DFT results

At the PBEsol level, monoclinic Na2SiN2 [C2/m, monoclinic] shows a GH of 13.37 GPa, a polycrystalline Young's modulus (Hill) of 36.25 GPa, a Voigt-Reuss-Hill Poisson ratio ν_VRH of 0.355, a longitudinal acoustic velocity (polycrystalline average) of 5.201 km/s, a vt (polycrystal) of 2.463 km/s and a ΘD (elastic) of 331.8 K.
At the SevenNet-0 (machine-learned potential) level, orthorhombic RuNi2Pt3 [Amm2, orthorhombic] shows a GH of 53.00 GPa, a polycrystalline Young's modulus (Hill) of 147.6 GPa, a max. Γ phonon freq. (computed cell) of 211.0 cm^-1, a ΔE_mix vs. Amm2 RuNi5 and Amm2 RuPt5 of -19.87 meV per atom, a Voigt-Reuss-Hill Poisson ratio ν_VRH of 0.392 and a longitudinal acoustic velocity (polycrystalline average) of 4.325 km/s.
At the PET-MAD-S 1.6 (machine-learned potential) level, rocksalt CaTe [Fm-3m, cubic] shows a GH of 26.51 GPa, a polycrystalline Young's modulus (Hill) of 65.25 GPa, an elastic modulus C11 of 89.06 GPa, an elastic modulus C12 of 16.06 GPa, an elastic modulus C44 of 21.35 GPa and a Voigt-Reuss-Hill Poisson ratio ν_VRH of 0.231.
At the PET-OMat-S (machine-learned potential) level, hexagonal Co5Ni [P-62m, hexagonal] shows a GH of 95.16 GPa, a polycrystalline Young's modulus (Hill) of 236.6 GPa, an elastic modulus C11 of 288.8 GPa, an elastic modulus C12 of 100.6 GPa, an elastic modulus C13 of 67.56 GPa and an elastic modulus C33 of 332.6 GPa.
At the MACE-MPA-0 (machine-learned potential) level, MgLa2Zn [P4/mmm] shows a GH of 20.81 GPa, a polycrystalline Young's modulus (Hill) of 53.03 GPa, an elastic modulus C11 of 54.54 GPa, an elastic modulus C12 of 31.71 GPa, an elastic modulus C13 of 32.15 GPa and an elastic modulus C33 of 51.81 GPa.
At the HSE06 level, CaYPS [R3m] shows a GH of 49.40 GPa, a polycrystalline Young's modulus (Hill) of 119.9 GPa, an elastic modulus C11 of 137.5 GPa, an elastic modulus C12 of 35.86 GPa, an elastic modulus C13 of 39.96 GPa and an elastic modulus C33 of 122.5 GPa.
At the PET-OMat-S (machine-learned potential) level, monoclinic Co2Ge3O8 [C2/m, monoclinic] shows a GH of 51.09 GPa, a polycrystalline Young's modulus (Hill) of 137.1 GPa, a Voigt-Reuss-Hill Poisson ratio ν_VRH of 0.342, a longitudinal acoustic velocity (polycrystalline average) of 6.246 km/s, a vt (polycrystal) of 3.060 km/s and a ΘD (elastic) of 462.1 K.
At the PBEsol level, monoclinic Sr2ZnNP [P21/m, monoclinic] shows a GH of 35.84 GPa, a polycrystalline Young's modulus (Hill) of 89.57 GPa, a Voigt-Reuss-Hill Poisson ratio ν_VRH of 0.250, a longitudinal acoustic velocity (polycrystalline average) of 4.898 km/s, a vt (polycrystal) of 2.829 km/s and a ΘD (elastic) of 337.9 K.
At the MACE-MPA-0 (machine-learned potential) level, tetragonal MnGa3 [P42/mnm, tetragonal] shows a GH of 44.08 GPa, a polycrystalline Young's modulus (Hill) of 112.8 GPa, an elastic modulus C11 of 125.3 GPa, an elastic modulus C12 of 52.61 GPa, an elastic modulus C13 of 70.60 GPa and an elastic modulus C33 of 131.1 GPa.
At the PET-OMat-S (machine-learned potential) level, SrAu3 [R-3m] shows a GH of 15.76 GPa, a polycrystalline Young's modulus (Hill) of 43.20 GPa, an elastic modulus C11 of 113.4 GPa, an elastic modulus C12 of 70.65 GPa, an elastic modulus C13 of 28.82 GPa and an elastic modulus C33 of 62.42 GPa.
According to MACE-MPA-0 (machine-learned potential), orthorhombic B6AlInSb6As2 [Fmm2, orthorhombic] has a GH of 34.17 GPa, a polycrystalline Young's modulus (Hill) of 91.60 GPa, a max. Γ phonon freq. (computed cell) of 481.6 cm^-1, a ΔE_mix vs. Pmm2 B3AlSb3As and Pmm2 B3InSb3As of 7.540 meV per atom, a Voigt-Reuss-Hill Poisson ratio ν_VRH of 0.340 and an empirical-model Hv of 5.160 GPa.
At the PET-OMat-S (machine-learned potential) level, monoclinic VNbO4 [C2/m, monoclinic] shows a GH of 54.42 GPa, a polycrystalline Young's modulus (Hill) of 146.1 GPa, a Voigt-Reuss-Hill Poisson ratio ν_VRH of 0.342, a longitudinal acoustic velocity (polycrystalline average) of 7.288 km/s, a vt (polycrystal) of 3.568 km/s and a ΘD (elastic) of 501.6 K.
At the EAM (force field) level, orthorhombic Au2Ag3 [Immm, orthorhombic] shows a GH of 34.30 GPa, a polycrystalline Young's modulus (Hill) of 94.32 GPa, a Voigt-Reuss-Hill Poisson ratio ν_VRH of 0.375, a longitudinal acoustic velocity (polycrystalline average) of 3.475 km/s, a vt (polycrystal) of 1.554 km/s and a ΘD (elastic) of 203.9 K.
At the PBEsol level, cubic Ca3SnSe4 [Pm-3m, cubic] shows a GH of 31.39 GPa, a polycrystalline Young's modulus (Hill) of 78.79 GPa, a max. Γ phonon freq. (computed cell) of 191.3 cm^-1, a Voigt-Reuss-Hill Poisson ratio ν_VRH of 0.255, a longitudinal acoustic velocity (polycrystalline average) of 4.612 km/s and a vt (polycrystal) of 2.645 km/s.
According to PBEsol, tetragonal CdZnGe2As4 [I-4, tetragonal] has a GH of 33.32 GPa, a polycrystalline Young's modulus (Hill) of 85.15 GPa, an elastic modulus C11 of 94.86 GPa, an elastic modulus C12 of 48.40 GPa, an elastic modulus C13 of 49.39 GPa and an elastic modulus C33 of 90.78 GPa.
According to PET-OMat-S (machine-learned potential), trigonal Pd2Au3CuSn6 [P-3m1, trigonal] has a GH of 20.44 GPa, a polycrystalline Young's modulus (Hill) of 56.46 GPa, an elastic modulus C11 of 94.01 GPa, an elastic modulus C12 of 71.17 GPa, an elastic modulus C13 of 64.35 GPa and an elastic modulus C33 of 132.6 GPa.